First-principles data

[rev-vdW-DF2] Ir_Mo defect in a free-standing 2H-MoS2 monolayer (remark: a lower bound, as the guest's own compounds aren't counted; not checked against measurements): defect formation energy in the neutral charge state, Mo-rich limit, bulk fcc Ir as the Ir reservoir = 4.26 eV, defect formation energy in the neutral charge state, S-rich limit, bulk fcc Ir as the Ir reservoir = 1.59 eV
[transition-state theory with Eckart tunneling on PW6B95-D3(BJ)//ωB97X-D3(BJ)] gas-phase protolysis Ir(MeCp)(chd) + HI → Ir(chd)I + MeCpH, MeCpH: 1-methylcyclopentadiene, chd: 1,3-cyclohexadiene (remark: the same calculation in ωB97M-V missed its lab check on rates): log₁₀[k∞(100 °C)/(cm³ molec⁻¹ s⁻¹)] = -25.0, log₁₀[k∞(200 °C)/(cm³ molec⁻¹ s⁻¹)] = -22.7, log₁₀[k∞(300 °C)/(cm³ molec⁻¹ s⁻¹)] = -21.1, log₁₀[k∞(400 °C)/(cm³ molec⁻¹ s⁻¹)] = -20.1
[LC-ωPBE-D3(BJ)/SMD//B3LYP-D4 with no outer waters] F⁻ coordination to aqueous [CeF3(H2O)3] forming [CeF4(H2O)2]⁻ with loss of H2O (remark: the same calculation in ωB97M-V/SMD missed its lab check; the method's mean absolute error on like measurements is 8.8 log units): log10 of the stability constant at 25 °C = 10.2
[B2GP-PLYP-D3(BJ)//ωB97X-D3(BJ)] gaseous PtF6, name: platinum hexafluoride (remark: not checked against measurements; includes a large, rough spin-orbit shift): vertical ionization potential = 13.15 eV
[LAK on r2SCAN geometries] amorphous oxide with a metal composition of In:Ga:Zn = 2:1:2, Zn atom (neighbours O at 1.94, 1.95 and 1.96 Å; H at 1.69 Å; nearest metal In at 2.90 Å; 1.69 Å from the defect) at an O vacancy holding one H (charge +1; as H on metal; the missing O was bonded to 3 In and 1 Zn; nearest metals Zn at 1.8 Å, In at 2.2 Å, In at 2.4 Å, In at 2.6 Å and In at 3.2 Å) (remark: such values missed their lab check; a learned potential made the glass; the sign means little, as η is near 1): ⁶⁷Zn quadrupolar coupling constant C_Q = 16.3 MHz, ηQ = 0.94
[r2SCAN+rVV10] Hf(OtBu)4 adsorbed on β-Si3N4(0001) with 6.0 F and 6.0 NH per nm², adsorbed as the whole molecule, 0.67 per square nanometre (remark: not checked against measurements): adsorbate binding energy Eb (more negative = stronger binding) = -0.84 eV
[LAK on r2SCAN geometries] amorphous In-Ga-Zn oxide (In:Ga:Zn = 3:1:1), O atom (neighbours Zn at 1.98 Å (which has 4 O), In at 2.11 Å (5 O), In at 2.18 Å (6 O), Zn at 2.29 Å (5 O); 2.94 Å from the defect) at an O vacancy (charge +1; the missing O was bonded to 3 In; nearest metals In at 2.0 Å, In at 2.1 Å, In at 2.3 Å, In at 3.3 Å and Ga at 3.6 Å) (remark: not checked against measurements; a learned potential made the glass; it may ionize in a larger cell; this form is never the stable one in HSE06): ¹⁷O isotropic hyperfine coupling constant = -67.1 MHz, principal ¹⁷O HFCC (smallest in magnitude) = -59.2 MHz, intermediate-magnitude principal component of the oxygen-17 hyperfine interaction = -59.4 MHz, oxygen-17 principal hyperfine parameter A of largest magnitude = -82.8 MHz
[transition-state theory on r2SCAN+rVV10] a-Si:H with 10 at.% H (H12Si108 model), reaction Si-Si + HF → Si-F + H-Si of one molecule with one Si-Si bond, one site selected for a low TS, d(Si–Si) = 2.45 Å, neighbors: 4 Si (attacked atom), 4 Si (leaving atom), angles to the bond at the leaving atom = 102°, 114°, 118° (remark: not checked against measurements; a learned potential made the glass; other bonds change too; may be several orders of magnitude too high; the highest of 4 saddles; a higher saddle may lie on the way; no tunnelling or back reaction): base-10 logarithm of the unimolecular rate constant in s⁻¹ for reaction of the pre-reactive complex at 25 °C = 0.5
[DFT (PBEsol)] wurtzite ZnO alloyed with Li and Y at 16.7% and 16.7% of the cation sites, respectively, fully relaxed, single Zn32Li8Y8O48 SQS (remark: not checked against measurements): electromechanical coupling factor kt² = 12.2 %
[TASK on r2SCAN geometries] rhombohedral InGaZnO4 (R3m) with Al substituting for 25% of the Ga (3.1×10²¹ dopants per cm³), crystal with separate Ga and Zn layers, neutral dopants in a periodic supercell, undoped r2SCAN lattice parameters, without SOC (remark: not checked against measurements): zone-folding-corrected conduction-band group velocity relative to the undoped band's, at the Fermi level that one electron per dopant would give = 0.98, spectral weight retained by the unfolded CB at the energy that one electron per dopant would fill it to = 97 %, proportion of conduction-band wavefunction weight on Al sites at EF assuming one electron per dopant = 1.1 %, CB weight on replaced host atom (undoped, at EF for n = N_dopant) = 4.8 %
[DFT (r2SCAN)] 4H-CSi, substitutional As impurity at the Si site complexed with a missing C atom (AsSi–VC), hh configuration (C at an h site, Si at an h site), magnetic moment 0 μB in charge state +1 and 1 μB in charge state 0 (remark: such values missed their lab check): emission linewidth at 0 K for hole capture by the 0 charge state = 0.36 eV
[DFT (PBEsol)] Ca-doped m-ZrO2 (P21/c), 6.25 cat% Ca, with 3.12% compensating O vacancies, fully relaxed, single Zr30Ca2O62 SQS (remark: not checked against measurements; the polar phase is strongly distorted): ΔE vs. Pca2_1 = -36.3 meV per formula unit